Calculated properties

amorphous InGaZnO4 of low density (4.75 g/cm³), O atom (bonded to 2 In and 1 Ga; 3.99 Å from the defect) at an O vacancy (charge +2; the missing O was bonded to 1 In, 1 Ga and 1 Zn; nearest metals Zn at 2.0 Å, In at 2.3 Å, Ga at 2.9 Å, Zn at 3.2 Å and Ga at 3.3 Å)
functional: LAK on r2SCAN geometries
remark: such values missed their lab check; a learned potential made the glass
¹⁷O quadrupole coupling C_Q (eQV_zz/h): 4.06 MHz